- Na4Ga4As3P (space group P1): PET-OMAD-S (machine-learned potential) G<sub>Hill</sub> 15.58 GPa, E<sub>Hill</sub> 40.71 GPa, ν (Hill average) 0.306, longitudinal acoustic velocity (polycrystalline average) 3.807 km s⁻¹, transverse elastic wave velocity in the polycrystal 2.011 km s⁻¹, elastic Debye temperature θ<sub>D</sub> 237.1 K
- triclinic Hg<sub>3</sub>GeO<sub>4</sub> (space group P1): MACE-MPA-0+D3(BJ) (machine-learned potential) G<sub>Hill</sub> 11.93 GPa, E<sub>Hill</sub> 31.55 GPa, ν (Hill average) 0.323, longitudinal acoustic velocity (polycrystalline average) 2.306 km s⁻¹, transverse elastic wave velocity in the polycrystal 1.180 km s⁻¹, elastic Debye temperature θ<sub>D</sub> 150.5 K
- rhombohedral Ba<sub>4</sub>Pd<sub>4</sub>Li<sub>3</sub>AgZn<sub>4</sub> (space group R3m): PET-OMat-S (machine-learned potential) G<sub>Hill</sub> 12.95 GPa, E<sub>Hill</sub> 34.63 GPa, elastic stiffness constant C<sub>11</sub> 67.21 GPa, elastic stiffness constant C<sub>12</sub> 36.13 GPa, elastic stiffness constant C<sub>13</sub> 18.91 GPa, elastic stiffness constant C<sub>33</sub> 47.97 GPa
- tetragonal AuAg<sub>4</sub> (space group I4/mmm): EAM (force field) G<sub>Hill</sub> 31.82 GPa, E<sub>Hill</sub> 87.04 GPa, elastic stiffness constant C<sub>11</sub> 170.4 GPa, elastic stiffness constant C<sub>12</sub> 68.10 GPa, elastic stiffness constant C<sub>13</sub> 96.48 GPa, elastic stiffness constant C<sub>33</sub> 126.0 GPa
- orthorhombic W<sub>9</sub>Cu (space group Cmmm): PET-OMat-S (machine-learned potential) G<sub>Hill</sub> 96.16 GPa, E<sub>Hill</sub> 257.7 GPa, ν (Hill average) 0.340, longitudinal acoustic velocity (polycrystalline average) 4.690 km s⁻¹, transverse elastic wave velocity in the polycrystal 2.309 km s⁻¹, elastic Debye temperature θ<sub>D</sub> 307.5 K
- orthorhombic Y<sub>3</sub>Pd<sub>3</sub>CdIn<sub>2</sub> (space group Amm2): PET-OMat-S (machine-learned potential) G<sub>Hill</sub> 28.92 GPa, E<sub>Hill</sub> 77.51 GPa, ν (Hill average) 0.340, longitudinal acoustic velocity (polycrystalline average) 3.921 km s⁻¹, transverse elastic wave velocity in the polycrystal 1.931 km s⁻¹, elastic Debye temperature θ<sub>D</sub> 230.1 K
- monoclinic ordered Ge<sub>1.5</sub>Si<sub>0.5</sub>C (space group Cm): PET-OMat-S (machine-learned potential) G<sub>Hill</sub> 73.59 GPa, E<sub>Hill</sub> 182.5 GPa, ν (Hill average) 0.240, longitudinal acoustic velocity (polycrystalline average) 6.588 km s⁻¹, transverse elastic wave velocity in the polycrystal 3.853 km s⁻¹, elastic Debye temperature θ<sub>D</sub> 515.0 K
- cubic CaIn (space group Pm-3m): SevenNet-0 (machine-learned potential) G<sub>Hill</sub> 10.45 GPa, E<sub>Hill</sub> 28.55 GPa, elastic stiffness constant C<sub>11</sub> 42.77 GPa, elastic stiffness constant C<sub>12</sub> 31.64 GPa, elastic stiffness constant C<sub>44</sub> 15.92 GPa, ν (Hill average) 0.365
- cubic MnNi<sub>3</sub>S<sub>4</sub> (space group P-43m): PET-OMat-S (machine-learned potential) G<sub>Hill</sub> 21.90 GPa, E<sub>Hill</sub> 57.35 GPa, elastic stiffness constant C<sub>11</sub> 95.45 GPa, elastic stiffness constant C<sub>12</sub> 27.40 GPa, elastic stiffness constant C<sub>44</sub> 16.19 GPa, ν (Hill average) 0.309
- tetragonal CuMo<sub>8</sub> (space group I4/mmm), using the TiMo<sub>8</sub> cell parameters: PET-OMat-S (machine-learned potential) G<sub>Hill</sub> 51.41 GPa, E<sub>Hill</sub> 142.0 GPa, elastic stiffness constant C<sub>11</sub> 269.5 GPa, elastic stiffness constant C<sub>12</sub> 171.1 GPa, elastic stiffness constant C<sub>13</sub> 142.1 GPa, elastic stiffness constant C<sub>33</sub> 347.6 GPa
- trigonal Cs<sub>3</sub>H<sub>2</sub>F (space group P-3m1): PET-MAD-S 1.6 (machine-learned potential) G<sub>Hill</sub> 8.42 GPa, E<sub>Hill</sub> 20.71 GPa, relative energy E<sub>rel</sub> (reference: Cmcm structure) -3.21 meV/atom, ν (Hill average) 0.231, longitudinal acoustic velocity (polycrystalline average) 2.497 km s⁻¹, transverse elastic wave velocity in the polycrystal 1.478 km s⁻¹
- tetragonal BaPbSn<sub>2</sub>O<sub>6</sub> (space group P4/mmm): MACE-MPA-0 (machine-learned potential) G<sub>Hill</sub> 79.00 GPa, E<sub>Hill</sub> 198.8 GPa, elastic stiffness constant C<sub>11</sub> 241.8 GPa, elastic stiffness constant C<sub>12</sub> 85.83 GPa, elastic stiffness constant C<sub>13</sub> 82.45 GPa, elastic stiffness constant C<sub>33</sub> 248.3 GPa